Relaxed structures from a DFT study of these cases:
- a layer of atomic F on the Al/Ru-terminated RuAl(110) surface; 5.3 F atoms/nm²
- subsurface interstitial F under the Al/Ru-terminated RuAl(110) surface
- inward diffusion of F at the Al/Ru-terminated RuAl(110) surface
- outward diffusion of F at the Al/Ru-terminated RuAl(110) surface
- the transition state for diffusion of F into the Al/Ru-terminated RuAl(110) surface

They can include metastable forms, forms that only their symmetry keeps from distorting, and reference structures, such as a clean host or a free molecule. Many lattices were held, and may come from another functional. Learned potentials proposed many of the starting structures, and made any amorphous part.

A slab (36 Al, 4 F and 36 Ru atoms), relaxed in rev-vdW-DF2 with the first 24 atoms held:
76
Lattice="8.9748 0 0 -2.9916 8.4615 0 0 0 24.1" pbc="T T F"
Ru 4.487 0 5.5
Al 1.994 0.705 5.5
Ru -0.499 1.41 5.5
Al 5.983 2.115 5.5
Ru 3.49 2.821 5.5
Al 0.997 3.526 5.5
Ru -1.496 4.231 5.5
Al 4.986 4.936 5.5
Ru 2.493 5.641 5.5
Al 0 6.346 5.5
Ru -2.493 7.051 5.5
Al 3.989 7.756 5.5
Al 0 0 7.615
Ru 6.482 0.705 7.615
Al 3.989 1.41 7.615
Ru 1.496 2.115 7.615
Al -0.997 2.821 7.615
Ru 5.485 3.526 7.615
Al 2.992 4.231 7.615
Ru 0.499 4.936 7.615
Al -1.994 5.641 7.615
Ru 4.487 6.346 7.615
Al 1.994 7.051 7.615
Ru -0.499 7.756 7.615
Al 5.885 2.203 9.629
Al 3.971 7.622 9.632
Al 2.009 0.683 9.738
Ru 3.432 2.85 9.732
Al 0.945 3.514 9.697
Ru 7.463 4.248 9.743
Al 4.978 4.939 9.747
Ru 2.467 5.584 9.731
Al -0.007 6.367 9.733
Ru -2.479 7.049 9.747
Ru 4.518 0.01 9.786
Ru 8.438 1.377 9.777
Ru 6.783 0.813 11.467
Al 3.88 1.472 11.825
Ru 1.442 2.138 11.826
Ru 0.489 4.928 11.845
Al 1.989 6.96 11.823
Al -0.999 2.955 11.941
Ru 5.466 3.468 11.863
Al 2.982 4.229 11.942
Al 6.951 5.633 11.902
Ru 4.464 6.385 11.867
Al -2.881 8.366 11.943
Ru -0.441 7.751 11.953
F 5.608 0.356 13.189
Al 1.803 0.773 13.91
Al 4.89 4.917 13.925
Al -0.099 6.176 13.949
Ru 8.376 1.404 13.958
Al 5.912 2.154 14.038
Al 0.941 3.519 13.973
Ru 2.403 5.681 14.049
Ru 3.43 2.741 14.09
Ru 7.378 4.207 14.099
Ru 6.454 7.013 14.12
Al 4.014 7.678 14.061
Ru 1.076 8.313 14.528
Ru 5.411 3.582 16.041
Ru 6.351 0.692 16.11
Ru 1.252 2.018 16.054
Ru 0.495 4.906 16.086
Ru 4.342 6.21 16.068
Ru -0.532 7.85 16.071
Al 7.86 2.786 16.187
Al 2.859 4.146 16.18
Al 5.798 8.382 16.213
Al -2.007 5.675 16.297
Al 3.903 1.567 16.422
Al 2.003 6.918 16.445
F 7.213 4.284 17.556
F 6.395 6.95 17.581
F 3.448 2.907 17.659

A slab (36 Al, 4 F and 36 Ru atoms), relaxed in rev-vdW-DF2 with the first 24 atoms held:
76
Lattice="8.9748 0 0 -2.9916 8.4615 0 0 0 24.1" pbc="T T F"
Ru 4.487 0 5.5
Al 1.994 0.705 5.5
Ru -0.499 1.41 5.5
Al 5.983 2.115 5.5
Ru 3.49 2.821 5.5
Al 0.997 3.526 5.5
Ru -1.496 4.231 5.5
Al 4.986 4.936 5.5
Ru 2.493 5.641 5.5
Al 0 6.346 5.5
Ru -2.493 7.051 5.5
Al 3.989 7.756 5.5
Al 0 0 7.615
Ru 6.482 0.705 7.615
Al 3.989 1.41 7.615
Ru 1.496 2.115 7.615
Al -0.997 2.821 7.615
Ru 5.485 3.526 7.615
Al 2.992 4.231 7.615
Ru 0.499 4.936 7.615
Al -1.994 5.641 7.615
Ru 4.487 6.346 7.615
Al 1.994 7.051 7.615
Ru -0.499 7.756 7.615
Al 1.978 0.729 9.685
Ru 8.469 1.419 9.711
Al 5.972 2.108 9.721
Ru 3.489 2.823 9.736
Al 1.002 3.528 9.723
Ru 7.478 4.219 9.716
Al 4.996 4.924 9.699
Ru 2.496 5.637 9.724
Al 0.005 6.317 9.686
Al 3.983 7.773 9.693
Ru 1.487 8.46 9.734
Ru -2.487 7.051 9.764
Al 8.96 0.028 11.818
Al -0.995 2.825 11.802
Ru 5.492 3.537 11.845
Ru 0.476 4.949 11.841
Al 6.991 5.604 11.829
Ru 4.461 6.345 11.786
Ru -0.445 7.776 11.753
Ru 6.512 0.694 11.859
Al 4.008 1.441 11.87
Ru 1.492 2.09 11.852
Al 2.98 4.221 11.86
Al 2.004 7.046 11.87
F -2.618 7.88 13.69
Al 1.996 0.677 13.91
Al 5.927 2.09 13.93
Al 1.074 3.574 13.886
Al 4.984 4.974 13.868
Al -0.005 6.377 13.887
Ru -0.554 1.616 14.002
Ru 3.505 2.84 14.035
Ru 2.548 5.675 13.995
Al 3.939 7.799 13.962
Ru 1.436 8.455 13.979
Ru -1.484 4.196 14.072
Ru 6.813 5.922 15.769
Ru 1.335 1.993 15.918
Ru 5.529 3.623 15.939
Ru 0.474 4.994 15.921
Ru 6.487 0.732 16.024
Ru 4.407 6.31 16.022
Al 1.926 7.116 16.144
Ru -0.552 7.773 16.062
Al 3.974 1.446 16.152
Al 2.88 4.164 16.187
Al -1.011 2.866 16.443
Al 5.886 8.42 16.372
F 3.612 2.875 17.468
Al -0.979 5.362 17.92
F -1.255 3.569 18.211
F -1.044 6.069 19.429

A slab (36 Al, 4 F and 36 Ru atoms), relaxed in rev-vdW-DF2 with the first 24 atoms held:
76
Lattice="8.9748 0 0 -2.9916 8.4615 0 0 0 24.1" pbc="T T F"
Ru 4.487 0 5.5
Al 1.994 0.705 5.5
Ru -0.499 1.41 5.5
Al 5.983 2.115 5.5
Ru 3.49 2.821 5.5
Al 0.997 3.526 5.5
Ru -1.496 4.231 5.5
Al 4.986 4.936 5.5
Ru 2.493 5.641 5.5
Al 0 6.346 5.5
Ru -2.493 7.051 5.5
Al 3.989 7.756 5.5
Al 0 0 7.615
Ru 6.482 0.705 7.615
Al 3.989 1.41 7.615
Ru 1.496 2.115 7.615
Al -0.997 2.821 7.615
Ru 5.485 3.526 7.615
Al 2.992 4.231 7.615
Ru 0.499 4.936 7.615
Al -1.994 5.641 7.615
Ru 4.487 6.346 7.615
Al 1.994 7.051 7.615
Ru -0.499 7.756 7.615
Al 1.993 0.706 9.703
Ru -0.498 1.413 9.739
Al 5.982 2.114 9.702
Ru 3.49 2.821 9.732
Al 0.998 3.526 9.702
Ru 7.478 4.228 9.74
Al 4.986 4.936 9.702
Ru 2.493 5.643 9.727
Al -0.003 6.343 9.699
Ru -2.493 7.051 9.738
Al 3.991 7.759 9.697
Ru 1.495 8.458 9.728
Ru 6.496 0.702 11.813
Al 3.99 1.408 11.849
Ru 1.495 2.119 11.812
Ru 5.487 3.524 11.809
Al 2.993 4.235 11.849
Ru 0.487 4.936 11.815
Ru 4.494 6.359 11.807
Al 1.995 7.05 11.849
Ru -0.504 7.746 11.808
Al 0.005 0.006 11.888
Al -0.996 2.82 11.897
Al 6.978 5.636 11.889
Al 2.009 0.693 13.861
Al 5.992 2.099 13.864
Al 0.995 3.539 13.87
Al 4.978 4.954 13.856
Al -0.002 6.348 13.892
Al 3.994 7.756 13.897
Ru 3.491 2.82 13.992
Ru 2.489 5.643 13.955
Ru -2.491 7.053 14.043
Ru 1.498 8.457 13.953
Ru -0.478 1.408 14.065
Ru 7.461 4.232 14.068
Ru 6.382 0.693 15.948
Ru 1.476 2.088 15.891
Ru 5.495 3.545 15.886
Ru 0.585 4.955 15.941
Ru 4.398 6.275 15.95
Ru -0.42 7.812 15.944
Al 3.981 1.433 16.123
Al 2.976 4.196 16.126
Al 1.99 7.052 16.105
Al 7.97 2.815 16.228
Al -1.964 5.685 16.217
Al 5.919 8.401 16.225
F 3.485 2.817 17.434
F -0.336 1.437 17.49
F -1.451 4.243 17.498
F -2.396 7.091 17.527

A slab (36 Al, 4 F and 36 Ru atoms), relaxed in rev-vdW-DF2 with the first 24 atoms held:
76
Lattice="8.9748 0 0 -2.9916 8.4615 0 0 0 24.1" pbc="T T F"
Ru 4.487 0 5.5
Al 1.994 0.705 5.5
Ru -0.499 1.41 5.5
Al 5.983 2.115 5.5
Ru 3.49 2.821 5.5
Al 0.997 3.526 5.5
Ru -1.496 4.231 5.5
Al 4.986 4.936 5.5
Ru 2.493 5.641 5.5
Al 0 6.346 5.5
Ru -2.493 7.051 5.5
Al 3.989 7.756 5.5
Al 0 0 7.615
Ru 6.482 0.705 7.615
Al 3.989 1.41 7.615
Ru 1.496 2.115 7.615
Al -0.997 2.821 7.615
Ru 5.485 3.526 7.615
Al 2.992 4.231 7.615
Ru 0.499 4.936 7.615
Al -1.994 5.641 7.615
Ru 4.487 6.346 7.615
Al 1.994 7.051 7.615
Ru -0.499 7.756 7.615
Al 1.992 0.707 9.703
Ru -0.498 1.413 9.738
Al 5.982 2.111 9.701
Ru 3.49 2.821 9.73
Al 0.998 3.525 9.702
Ru 7.477 4.226 9.738
Al 4.985 4.938 9.703
Ru 2.493 5.643 9.726
Al -0.004 6.342 9.701
Ru -2.494 7.053 9.736
Al 3.99 7.758 9.698
Ru 1.494 8.457 9.727
Ru 6.493 0.699 11.815
Al 3.99 1.412 11.846
Ru 1.494 2.119 11.815
Ru 5.491 3.524 11.804
Al 2.994 4.235 11.848
Ru 0.489 4.929 11.815
Ru 4.491 6.36 11.813
Al 1.993 7.046 11.849
Ru -0.503 7.751 11.808
Al 0.005 0.006 11.885
Al -0.994 2.811 11.894
Al -1.997 5.647 11.88
Al 2.013 0.702 13.87
Al 5.998 2.107 13.867
Al 0.998 3.531 13.887
Al 4.993 4.947 13.853
Al 0.004 6.347 13.881
Al 3.99 7.762 13.909
Ru 1.495 8.459 13.946
Ru 3.489 2.822 13.988
Ru 7.469 4.24 14.027
Ru 2.492 5.641 13.959
Ru -0.475 1.393 14.062
Ru -2.491 7.063 14.053
Ru 1.447 2.061 15.921
Ru 5.466 3.535 15.898
Ru 0.586 4.977 15.942
Ru 4.381 6.242 15.944
Ru -0.419 7.787 15.931
Ru 6.392 0.722 15.965
Al 3.964 1.415 16.106
Al 7.953 2.852 16.132
Al 2.943 4.157 16.129
Al 1.999 7.072 16.1
Al -1.984 5.644 16.194
Al 5.882 8.347 16.266
F 3.502 2.801 17.436
F -0.018 1.192 17.546
F -1.388 4.266 17.47
F -2.287 7 17.502
